the reaction CH3C(N)NCHO* → CH3C(N)NCO* + H* on Cu(111) was studied in optB88-vdW//rev-vdW-DF2 (remark: the same calculation in rev-vdW-DF2 missed its lab check), where its energy barrier for the surface reaction from the adsorbed initial state equals 1.14 eV.